Calculated properties

crystal  system  theory  remark  energy of the transition state relative to the gas-phase reactant [eV]
reaction Ru(acac)2(CO)2* → Ru(CH3C(O)CHC(CH2)O)(acac)(CO)2* + H* on Ru(0001) precovered with 4.4 C2H5 per nm²  1.59 nm² cell, acac: acetylacetonate  RPBE//rev-vdW-DF2  the layer rearranges into a higher form than its reference, and a lower one may exist; the search may have missed a lower arrangement of the layer; any barrier to entering the layer is left out; the top lies below the separated reactants or products  3.27